Task: estimate the r²SCAN molecular dynamics result for one impact of a neutral 25 eV H atom on bare α-quartz SiO2(0001), closed by siloxane bridges (incident along the normal, aimed at a point 0.1 Å from the highest Si atom, on a line that passes 1.57 Å from O at the top and 1.51 Å from O 0.1 Å below the top, slab at 0 K) (remark: not checked against measurements; the pseudopotentials make the closest collision's repulsion too low; one trajectory, not a mean).
Answer: number of substrate bonds left broken 0.00